Calculated properties

We ran PBEsol on r2SCAN geometries on Ru-site V in amorphous Ru₈₀P₂₀ (mean value over the sites sampled) (remark: not checked against measurements; a learned potential made the glass; sites were chosen for an easy hop of the host's atom) and found that its solute–vacancy binding energy for an adjacent Ru vacancy (positive = attraction) is 0.00 eV and its migration barrier into a neighboring Ru vacancy is 0.70 eV. We ran RPBE on r2SCAN geometries on P_Ru substitutional defect in amorphous Ru₅₀Zr₅₀ (mean value over the sites sampled) (remark: not checked against measurements; a learned potential made the glass; sites were chosen for an easy hop of the host's atom) and found that its solute–vacancy binding energy for an adjacent Ru vacancy (positive = attraction) is 0.27 eV and its migration barrier into a neighboring Ru vacancy is 0.81 eV. We ran PBEsol on r2SCAN geometries on Sb on Ru's site in amorphous Ru50Ti50 (mean over sites) (remark: not checked against measurements; a learned potential made the glass; sites were chosen for an easy hop of the host's atom) and found that its solute–vacancy binding energy for an adjacent Ru vacancy (positive = attraction) is 0.40 eV.